[r2SCAN meta-GGA] AgNiSn2 [P-3m1]: product of resistivity and electron mean free path, averaged over directions = 11.19 10⁻¹⁶ Ω m², ρλ figure of merit for basal-plane transport = 9.631 10⁻¹⁶ Ω m², ρλ along the c-axis = 16.54 10⁻¹⁶ Ω m², ν (Hill average) = 0.316, longitudinal wave speed c_L in a polycrystal = 4.041 km s⁻¹, transverse sound velocity v_t of the polycrystalline aggregate = 2.094 km s⁻¹
[DFT (PBEsol)] RuIrPtCu [P3m1]: product of resistivity and electron mean free path, averaged over directions = 6.045 10⁻¹⁶ Ω m², ρλ figure of merit for basal-plane transport = 5.249 10⁻¹⁶ Ω m², ρλ along the c-axis = 8.677 10⁻¹⁶ Ω m², ν (Hill average) = 0.325, longitudinal wave speed c_L in a polycrystal = 5.038 km s⁻¹, transverse sound velocity v_t of the polycrystalline aggregate = 2.563 km s⁻¹